With r2SCAN ΔSCF on r2SCAN+rVV10 geometries, we obtain for an N atom (bonded to 2 C and Hf; accepting an H bond from O; one of 2 alike) of intact adsorbed HfCp(NMe2)3 on hydroxylated m-HfO2(-111) with terminal and bridging OH coverages of 2.3 and 2.3 nm⁻² (surface coverage 0.76 nm⁻²) (remark: its lab check passed, but had no case like this) an EB(N 1s) (adsorbate-free surface E_vac = 0, calibrated to one experimental line) of 403.13 eV.

With RPBE ΔSCF on r2SCAN+rVV10 geometries, we obtain for an N atom (bonded to 2 C and Si, and to Ti of the surface) of intact adsorbed SiMe3(NMe2) on bare C54-TiSi2(001) (coverage 0.64 per nm²) (remark: its lab check passed, but had no case like this; the thin slab distorts; the surface is metastable, as it has a lower form; a bond of the surface opens) a BE(N 1s) relative to the Fermi edge with single-line experimental calibration of 399.86 eV.